Simulation summary

Within r²SCAN, PdS2 (space group C2/c) is found to have a formation energy from the elements of -0.31 eV/atom. When PdS2 (Pbca) is measured, the formation enthalpy is -19.4 kcal/mol (298 K).
Within AMSET without the carriers' screening of phonons (r2SCAN's bands fitted to HSE06's, with spin-orbit coupling), InTe (space group P63/mmc) is found to have an electron mobility at 600 K (AMSET) of 100 cm² V⁻¹ s⁻¹, a (S²σ)_max (n-type, T = 600 K, AMSET) of 24.0 μW/(cm K²), a Seebeck coefficient calculated with AMSET at 600 K and an electron concentration of 10¹⁹ cm⁻³ of -330 uV/K, a maximum figure of merit zT under electron doping at 600 K using an assumed lattice thermal conductivity of 0.88, an AMSET electron mobility along the second-best axis at 600 K of 92 cm² V⁻¹ s⁻¹ and an electron POP scattering rate at 600 K (undoped crystal) of 56.7 per ps.
Within r2SCAN+U, Cs3Ni2F7 (space group I4/mmm) is found to have a theoretical energy gap of 4.86 eV.
Within r²SCAN, Al2Ge2O7 (space group C2/c) is found to have a vertical energy gap from the conduction band edge to the next band up of 2.12 eV, a minimum splitting between the top two valence bands near the VBM of 0.00 eV, a smallest principal effective mass of holes of 3.58 m_0, a m_h* along the heaviest direction of 12.03 m_0, an energy separation between the VBM and the opposite-spin valence band edge of 0.00 eV and a vertical energy spacing from the valence band edge to the next band below of 0.16 eV.
Within HSE, magnesium thiochromite (space group Fd-3m) is found to have a theoretical minimum direct band gap of 2.86 eV.
MgCdZn2S4 (space group I-42m) was studied in r2SCAN+rVV10, where its shear modulus equals 25 GPa and its Young's modulus E equals 66 GPa.
Within r2SCAN+rVV10, a (211) slab of GdLa3O (space group Pm-3m) is found to have an E_surf of 1.09 J/m2.
BCo5Si2 (space group I4/mcm) was studied in r²SCAN, where its theoretical energy gap equals 0.00 eV.